DFT results

2H-CuAlO2 (P63/mmc); PBEsol; lowest Γ-point phonon frequency excluding acoustic modes (imaginary reported as negative): 72.47 cm^-1